La10Ge3P3 in P-62m was studied in r²SCAN, where its colour CIELAB (L*) equals 72, its colour CIELAB (a*) equals 3, its colour CIELAB (b*) equals 2 and its colour CIELAB (C*) equals 4.

TaAu4Zn5 in P4/mmm was studied in r²SCAN, where its colour CIELAB (L*) equals 83, its colour CIELAB (a*) equals -1, its colour CIELAB (b*) equals -1 and its colour CIELAB (C*) equals 1.

Within r²SCAN, Hf2Pd2Cu2InGa in P-4m2 is found to have a colour CIELAB (L*) of 73, a colour CIELAB (a*) of 6, a colour CIELAB (b*) of 9 and a colour CIELAB (C*) of 11.

Within r²SCAN, PdAuGa2 in P2_1/m is found to have a colour CIELAB (L*) of 86, a colour CIELAB (a*) of -2, a colour CIELAB (b*) of 6 and a colour CIELAB (C*) of 6.

ScZr2Ru in Imm2 was studied in r²SCAN, where its colour CIELAB (L*) equals 79, its colour CIELAB (a*) equals 0.00, its colour CIELAB (b*) equals 4 and its colour CIELAB (C*) equals 4.

MnFe in Pmmn was studied in r²SCAN, where its colour CIELAB (L*) equals 79, its colour CIELAB (a*) equals 2, its colour CIELAB (b*) equals 0.00 and its colour CIELAB (C*) equals 2.

Within r²SCAN, MgZr2Al2 in P4/mbm is found to have a colour CIELAB (L*) of 78, a colour CIELAB (a*) of -3, a colour CIELAB (b*) of 5 and a colour CIELAB (C*) of 6.

sodium trichloride in Pm-3n was studied in r²SCAN, where its colour CIELAB (L*) equals 91, its colour CIELAB (a*) equals -2, its colour CIELAB (b*) equals 10 and its colour CIELAB (C*) equals 10.

Within r²SCAN, Zr2IrPt in Amm2 is found to have a colour CIELAB (L*) of 77, a colour CIELAB (a*) of 0.00, a colour CIELAB (b*) of 1 and a colour CIELAB (C*) of 1.

Within r2SCAN+rVV10, GaSn2Bi in P4/mmm is found to have a colour CIELAB (L*) of 91, a colour CIELAB (a*) of 1, a colour CIELAB (b*) of 0.00 and a colour CIELAB (C*) of 1.

Sr3Ga4Si2 in C2/m was studied in r²SCAN, where its colour CIELAB (L*) equals 72, its colour CIELAB (a*) equals -4, its colour CIELAB (b*) equals 1 and its colour CIELAB (C*) equals 4.

Pt5B2 in C2/c was studied in r²SCAN, where its colour CIELAB (L*) equals 79, its colour CIELAB (a*) equals 1, its colour CIELAB (b*) equals 7 and its colour CIELAB (C*) equals 7.

Hf3PdZn2 in P4mm was studied in r²SCAN, where its colour CIELAB (L*) equals 77, its colour CIELAB (a*) equals 2, its colour CIELAB (b*) equals -2 and its colour CIELAB (C*) equals 3.

Ti3Mo2Zn in Cmmm was studied in r²SCAN, where its colour CIELAB (L*) equals 81, its colour CIELAB (a*) equals -3, its colour CIELAB (b*) equals 2 and its colour CIELAB (C*) equals 4.

Sr2Pt3Zn4Al in P-4m2 was studied in r²SCAN, where its colour CIELAB (L*) equals 82, its colour CIELAB (a*) equals 1, its colour CIELAB (b*) equals 8 and its colour CIELAB (C*) equals 8.

Within r²SCAN, V4MoAl in P4/mmm is found to have a colour CIELAB (L*) of 81, a colour CIELAB (a*) of 2, a colour CIELAB (b*) of 6 and a colour CIELAB (C*) of 6.